Computed values

## Ba2CdS3 (Pnma)
r2SCAN meta-GGA results
formation energy: -1.91 eV per atom

## Ge2Rh6SnTi3 (#71)
r2SCAN meta-GGA results
formation energy: -0.81 eV per atom

## AcInOSe2 (#129)
HSE06 hybrid DFT results
formation energy: -1.93 eV per atom

## Mn2NiPdPt2Ru2 (#12)
r2SCAN meta-GGA results
remark: doubtful
formation energy: -0.13 eV per atom

## PdSe2 (P63/mmc)
r²SCAN+rVV10 results
formation energy: -0.04 eV per atom

## In2Pt5Sc (#139)
r2SCAN meta-GGA results
formation energy: -0.77 eV per atom

## Cs2WCl4I2 (I4/mmm)
r²SCAN+SOC results
formation energy: -1.41 eV per atom

## MgPd2Zr (#65)
PET-MAD-S 1.6 (machine-learned potential) results
remark: doubtful: it relaxed to a cell whose proportions differ from the given one's by over 8%
formation energy: -0.67 eV per atom

## Ag3Co6Ru (#156)
r2SCAN meta-GGA results
remark: doubtful: it includes the strain energy of another functional's geometry
formation energy: 0.27 eV per atom

## O8ScTa2Y (#82)
HSE06 hybrid DFT results
formation energy: -3.35 eV per atom

## C16H16N2O4 (P-1)
DFT-LDA results
remark: doubtful: it includes the strain energy of another functional's geometry
formation energy: -0.29 eV per atom

## NbPdSi (#74)
r2SCAN meta-GGA results
formation energy: -0.52 eV per atom

## ordered Na0.5Li0.5RuSe3 (#5)
GGA-PBEsol results
formation energy: -0.43 eV per atom

## ordered HfS0.5Se1.5, freestanding sheet
GGA-PBEsol results
formation energy: -1.38 eV per atom

## C14H4F6N4 (#2)
PBEsol+D3 results
formation energy: -0.42 eV per atom

## CuGaPdPt (#99)
r2SCAN meta-GGA results
formation energy: -0.45 eV per atom

## GeSi10Sn3 (#160)
PET-MAD-S 1.6 (machine-learned potential) results
formation energy: 0.12 eV per atom

## Hf3GeSn2 (P3m1)
MACE-MPA-0 (machine-learned potential) results
formation energy: 0.37 eV per atom

## Be3CdSe3Te3Zn2 (#8)
TM results
remark: doubtful: it includes the strain energy of another functional's geometry
formation energy: -0.36 eV per atom

## AlCu2FeO4 (#164)
r2SCAN meta-GGA results
remark: doubtful: it includes the strain energy of another functional's geometry
formation energy: -1.67 eV per atom

## Ni2ZrSnO6 (R3), spins ferromagnetic
optB88-vdW results
remark: doubtful: it includes the strain energy of another functional's geometry
formation energy: -1.97 eV per atom

## AlAs4Ga5Sb2 (#156)
r2SCAN meta-GGA results
formation energy: -0.35 eV per atom

## RhSbTe (#31)
AM05 results
formation energy: -0.50 eV per atom

## Cu7Sb (#225)
r²SCAN-L results
formation energy: 0.11 eV per atom

## As3CsMg2Sn2 (#47)
revTPSS results
remark: doubtful: it includes the strain energy of another functional's geometry
formation energy: -0.35 eV per atom

## InTe2 (#164)
rVV10 results
formation energy: -0.14 eV per atom

## ordered Hf0.5Ti0.5TaSi4 (#3)
LAK results
remark: doubtful: it includes the strain energy of another functional's geometry
formation energy: -0.35 eV per atom

## Ag2AlBa4Zn (#5)
MACE-MPA-0 (machine-learned potential) results
formation energy: -0.20 eV per atom

## CrP2 (P63/mmc)
PET-OMat-S (machine-learned potential) results
formation energy: -0.34 eV per atom

## BCHf4 (#109)
r²SCAN+rVV10 results
formation energy: -0.54 eV per atom

## TiFePt2 (I4/mmm)
PET-OMat-S (machine-learned potential) results
formation energy: -0.68 eV per atom

## C10H10AuN2Se8 (#2)
r2SCAN meta-GGA results
remark: doubtful: it includes the strain energy of another functional's geometry
formation energy: 0.09 eV per atom